Calculated properties

C18H4I4N4S4 [No. 2], at a pressure of 2 GPa by r²SCAN+D3(BJ) → average volume per atom 14.2 A^3/atom
ScTiPbN [No. 186] by TM (remark: doubtful: it includes the strain energy of another functional's geometry) → total energy with respect to the P-3m1 configuration with 0% unlike-atom pairs 12.18 meV/atom
Nb3Ru5Co4 [No. 47] by LDA → near-Fermi-level density of states (DOS, window half-width ≈ 0.4 eV) 1.092 states/eV per atom
KBaAgHfS4 [No. 112] by HSE → formation energy per atom -1.43 eV atom⁻¹
ramsdellite titania [No. 62], ε_biax = +2% in the (100) plane by GGA-PBEsol → strain energy Es 6.106 meV/atom, average of the two in-plane principal stresses (tension taken as positive) 4.279 GPa
Sc2MnRuCo4C2 [No. 139] by GGA-PBEsol → magnetization M 0.29 μ_B/atom
Ru9Ni [No. 187], -3.6% (0001) biaxial strain, out-of-plane dimension fixed by PET-OMat-S (machine-learned potential) → strain energy Es 84.90 meV/atom, average of the two in-plane principal stresses (tension taken as positive) -31.11 GPa
FePSe [No. 14], uniaxial [001] strain of +1.5%, laterally clamped by HSE → calculated VBM–CBM gap 1.09 eV
MgRuPtIn [No. 123] by SevenNet-0 (machine-learned potential) (remark: doubtful: it relaxed to a cell whose proportions differ from the given one's by over 8%; without LO-TO splitting) → highest optical phonon frequency at Γ 274 cm-1
Y3AuIn5 [No. 189] by MACE-MPA-0 (machine-learned potential) → modulus of rigidity (Hill average) 28.09 GPa, Hill Young's modulus EH 72.59 GPa, C11 88.19 GPa, C12 38.04 GPa, C13 47.87 GPa, C33 79.90 GPa
PtNi8 [No. 139], FM state by r²SCAN → near-Fermi-level density of states (DOS, window half-width ≈ 0.4 eV) 1.181 states/eV per atom, DOS spin polarization near EF -74.61 %, largest single-site spin moment (m_max) 0.837 μB
L10 CoPt [No. 123], +1% [001] uniaxial strain by GGA-PBEsol → average transverse strain -0.296 %
Y2Cu2In [P4/mbm], +2.4% uniaxial strain along [110] by SG4 → near-Fermi-level density of states (DOS, window half-width ≈ 0.2 eV) 0.765 states/eV per atom, uniaxial normal stress (compression negative) 1.925 GPa
TlNiAlF6 [No. 149] by HSE → lattice constant a 5.160 Å, cell parameter along the c axis 6.162 Å, density 4.723 g/cm^3, avg. NN distance rNN 1.955 Å, d_min(F–first shell) 1.821 Å, largest F–ligand distance in the first coordination shell 2.019 Å
Si3GeC4 [No. 38], at a pressure of 3 GPa by HSE → lattice constant a 3.095 Å, unit cell dimension b 7.461 Å, cell parameter along the c axis 7.595 Å, density 3.881 g/cm^3, avg. NN distance rNN 1.867 Å, d_min(C–first shell) 1.856 Å
LuCu2O4 [No. 88], +2% [001] uniaxial strain by GGA-PBEsol → magnetization M 0.12 μ_B/atom